Crystal & Symmetry & System & Theory & Remark & Result \\
\hline
Li3 S4 Sb1 & I-42m & - & GW (G₀W₀@r2SCAN) & - & calculated widest gap near the Fermi level 4.129 eV; calculated gap between filled and empty levels 4.129 eV \\
Mn1 Ni5 Pt6(001) & P2/m & 12.9 Å slab & MACE-MPA-0 (machine-learned potential) & - & surface energy 1.67 J/m2 \\
Cu2 Pt1 & I4_1/amd & - & optB88-vdW & - & calculated band gap 0.00 eV \\
Mg6Ir4ZnCdSi4 & Cm & - & DFT (r2SCAN) & - & mean distance from Zn to its 11 nearest neighbours 2.791 Å; mean distance from Cd to its 11 nearest neighbours 2.866 Å \\
Co5 Ir1(010) & Cm & 7.6 Å slab & GAM & doubtful: it includes the strain energy of another functional's geometry & surface energy 2.66 J/m2 \\
Ag1 Ca2(110) & Pnma & 7.1 Å slab & DFT (r2SCAN) & - & density of states within about 0.2 eV of the Fermi level 0.816 states/eV per atom \\
SrNiTeO6 & P312 & (11-20) surface, 5.0 Å film & SCAN+rVV10 & - & magnetic moment 0.22 μB/atom \\
ZrRh2Cu & Fm-3m & neutral Zr-on-Cu antisite, 32-atom cell & DFT (r2SCAN) & - & density of states within about 0.4 eV of the Fermi level 0.443 states/eV per atom \\
Ga1 H6 K3 & Fm-3m & - & HSE12s & - & volume 15.5 Å³/atom \\
CaBe2P2 & P-3m1 & (11-20) surface, 9.3 Å film & DFT (PBEsol) & - & ionization potential 4.10 eV \\
Cu2 Pt3 & P4/m & neutral vacant Cu site (Va_Cu), 30-atom cell, Pt-rich growth conditions & PET-MAD-S 1.6 (machine-learned potential) & - & formation energy 0.99 eV \\
Hf2PtSe3Te3 & - & sheet & DFT (PBEsol) & doubtful & ionization potential 4.70 eV \\